formula & symmetry & theory & E$_{f}$ [eV/atom] & measured \\
\hline
Ag$_{3}$AsO$_{4}$ (silver(I) arsenate) & R3c & hybrid DFT (HSE06) & -0.68 & Ag3AsO4 (P-43n): formation enthalpy -634.6 kJ/mol \\
Fe$_{2}$OCl$_{4}$ & C2/m & r2SCAN+rVV10 & -1.25 & - \\
Ca$_{2}$Pd$_{9}$B$_{5}$ & P3m1 & DFT (r2SCAN) & -0.36 & - \\
CaMgCu$_{2}$As$_{2}$ & P-3m1 & DFT (PBE) & -0.58 & - \\
Cd$_{2}$As$_{3}$I & C2/c & r2SCAN+D4 & -0.30 & - \\
CsOH·2H2O & I4mm & DFT (r2SCAN) & -1.21 & - \\
CaCoNi3B & P6/mmm & DFT (r2SCAN) & -0.22 & - \\
U$_{4}$ZrN$_{5}$ & I4/m & DFT (r2SCAN) & -1.59 & - \\
Bi$_{2}$ZnTiO$_{6}$ (bismuth zinc titanate) & Amm2 & HSE06+D3 & -1.82 & - \\
Si$_{2}$H$_{3}$F$_{5}$ & R3m & r2SCAN+D4 & -2.10 & - \\
Na$_{2}$LiPt$_{3}$ & P6$_{3}$/mmc & DFT (r2SCAN) & -0.48 & - \\
NiRh & P4/mmm & DFT (PBEsol) & 0.05 & - \\